Calculated properties

Na4Cd3PaO8 (R-3m) / DFT-r2SCAN / number of electrons in occupied 2p states per O atom 5.0 / occupied O 2p band center relative to the Fermi level -1.75 eV
NbV2O7 (Pa-3) / r2SCAN+U / number of electrons in occupied 4d states per Nb atom 2.5 / occupied Nb 4d band center relative to the Fermi level -6.13 eV / number of electrons in occupied 3d states per V atom 2.9 / occupied V 3d band center relative to the Fermi level -5.65 eV / number of electrons in occupied 2p states per O atom 4.8 / occupied O 2p band center relative to the Fermi level -5.00 eV